DFT results

Q: What does r2SCAN give for substitutional Zr on the Hf site (ZrHf) in hafnia (HfO2) [P42/nmc, no. 137] (remark: this charge state isn't settled)?
A: The distance from the Zr atom to its nearest neighbour, O (charge +2) is 2.02 Å, the displacement of the Zr atom from the lattice site (charge +2) is 0.30 Å, the distance from the Zr atom to its nearest neighbour, O (charge -4) is 2.20 Å and the displacement of the Zr atom from the lattice site (charge -4) is 0.40 Å.

Q: What does r2SCAN give for substitutional Zr on the In site (ZrIn) in indium gallium zinc oxide (ZnInGaO4) [R3m, no. 160]?
A: The distance from the Zr atom to its nearest neighbour, O (charge +1) is 2.11 Å and the displacement of the Zr atom from the lattice site (charge +1) is 0.25 Å.

Task: estimate the HSE06 result for substitutional Zr on the Al site (ZrAl) in α-aluminum oxide.
Answer: distance from the Zr atom to its nearest neighbour, O (charge -2) 2.07 Å and displacement of the Zr atom from the lattice site (charge -2) 0.23 Å

Task: estimate the r2SCAN result for substitutional Zr on the Ba site (ZrBa) in tetragonal BTO [P4mm, no. 99] (remark: the perfect host is probably unstable at 0 K).
Answer: distance from the Zr atom to its nearest neighbour, O (charge +2) 2.06 Å and displacement of the Zr atom from the lattice site (charge +2) 0.81 Å

Q: What does HSE06 give for substitutional Zr on the Ta site (ZrTa) in ferroelectric lithium tantalate [R3c, no. 161]?
A: The distance from the Zr atom to its nearest neighbour, O (charge +3) is 1.93 Å, the displacement of the Zr atom from the lattice site (charge +3) is 0.34 Å, the distance from the Zr atom to its nearest neighbour, O (charge -1) is 2.01 Å and the displacement of the Zr atom from the lattice site (charge -1) is 0.00 Å.